Simulation summary

Cd3ZnSSe3 in Amm2, neutral selenium monovacancy (next to 3 Cd and 1 Zn), supercell of 32 atoms by RS-DDH → theoretical largest gap near EF 2.373 eV, theoretical highest occupied to lowest unoccupied eigenvalue gap 2.373 eV
(110)-oriented MnFe2PdNi2 surface in P4/mmm, slab thickness = 7.4 Å by r²SCAN+rVV10 → vacuum work function 4.63 eV
ordered CoAs0.25Sb0.75 in Pmm2, arsenic-site bismuth, 1 out of 4 by DFT-PBEsol → density of states within about 0.4 eV of the Fermi energy 0.719 states/eV per atom
(001)-oriented ZrPtGe surface in Pnma, slab thickness = 3.8 Å by DFT-r2SCAN → density of states within about 0.2 eV of the Fermi energy 0.856 states/eV per atom